{"compound": "bare Mo(110) surface", "system": "ordered monolayer of the alcohol C10H5F17O (R-OH → RO* + ½ H2, R = 1H,1H,2H,2H-perfluorodecyl), coverage 2.86 molecules nm⁻², 1 per surface cell", "method": "BEEF-vdW on rev-vdW-DF2 geometries", "remark": "not checked against measurements", "grafting energy per molecule from the vapour onto the ungrafted surface (favourable when negative) [eV]": -2.29, "substrate workfunction (WF) before SAM deposition [eV]": 4.79}
{"compound": "Si(100)-(2×1) with the dangling bond of each dimer atom saturated by H", "system": "band of the C-C stretch of CH3 bonded to C (mixed with the rock of CH3 bonded to C; the higher in wavenumber of 2 such; one mode per cell) at the reacting site after the step Si-H* + Ru(EtCp)(dmpd) → Si-Ru(EtCp)* + Hdmpd (dmpd = 2,4-dimethylpentadienyl), A_cell = 1.2 nm²", "method": "rev-vdW-DF2", "remark": "the product may have lower forms", "vibrational frequency in the harmonic approximation [cm-1]": 1046}
{"compound": "MgZnO2 (Pmc2₁) with Ga replacing 3.12% of the Mg atoms, a dopant density of 6.6×10²⁰ cm⁻³", "system": "ordered alloy phase, periodic dopants in the neutral charge state, undoped r2SCAN lattice vectors, spin-orbit effects omitted", "method": "LAK on r²SCAN geometries", "remark": "not checked against measurements", "penetration of the Fermi level into the conduction band [eV]": 0.729}
{"compound": "oxidation of the Si-Si bond of Si(OH)F-Si by H2O2 with HCl in water, on an edge of a ten-atom silicon cage capped with H as on a (100) face (cluster model)", "system": "multi-step oxidation pathway, 3 extra explicit waters, 1 mol L⁻¹ pre-associated etchant", "method": "ωB97M-V/C-PCM//B3LYP-D4", "remark": "this method missed its lab check", "largest free energy barrier at 25 °C measured from the reactants or any preceding minimum [kJ mol⁻¹]": 68.5, "base-10 logarithm of the per-bond Eyring rate in s⁻¹ at 25 °C and a pre-associated etchant concentration of 1 mol L⁻¹": 0.8}
{"compound": "(111) face of TiN with a full O adlayer, one-third H-capped, occupying the positions of the missing next N layer", "system": "surface O atom (bonded to 3 Ti; level with the adsorbate-free surface's top heavy atom) beside intact adsorbed TaCl5, adsorbed at an areal density of 1.08/nm²", "method": "PBEsol ΔSCF on r²SCAN+rVV10 geometries", "remark": "its lab check passed, but had no case like this; an idealized termination; a bond of the surface opens", "O 1s BE (vs. EF, one-point calibration to experiment) [eV]": 530.60}
{"compound": "clean Pt(111)", "system": "reaction F* + SiMe3* → SiMe3F (ligand's removal by a reducing agent's fragment; following SiMe3F → SiMe3* + F*; the grafted Si is bonded to one Pt of the surface), lateral cell area of 1.07 nm²", "method": "rev-vdW-DF2//r²SCAN+rVV10", "remark": "not checked against measurements; its electronic state is in doubt", "energy of reaction to the separated products [eV]": -0.52, "E_rxn, adsorbed final state, no desorption [eV]": -0.94, "E_des (product) [eV]": 0.41}
{"compound": "antimony diffusion along the Σ5 (210)[001] symmetric tilt grain boundary in fcc rhodium", "method": "RPBE", "remark": "the same calculation in r2SCAN missed its lab check", "Em of the substitutional Sb–Rh vacancy pair along [001] [eV]": 1.38, "Em of the substitutional Sb–Rh vacancy pair along [1-20] [eV]": 1.92, "Em of the Sb interstitial/interstitialcy along [001] [eV]": 1.07, "Em of the Sb interstitial/interstitialcy along [1-20] [eV]": 1.57}
{"compound": "bare CoSi2(111), ending in a Si-Co-Si trilayer", "system": "surface Si atom (bonded to 3 Co and Si, and to Si of the adsorbate; level with the adsorbate-free surface's top heavy atom) beside reacted SiI4 (split into I2Si (on Co and Si) and 2 × I (on Co and Si)), coverage 0.91 per nm²", "method": "PBEsol ΔSCF on r²SCAN+rVV10 geometries", "remark": "its lab check passed, but had no case like this; other products may be lower", "Si 2p3/2 BE (vs. EF, one-point calibration to experiment) [eV]": 99.32, "Si 2p3/2 binding energy shift relative to the substrate peak [eV]": -0.26}